Calculated properties

GFN1-xTB (tight binding) run on zinc blende beryllium selenide, uniaxial strain ε = -2.4% along [110] finished: cell volume per atom = 17 Å³/atom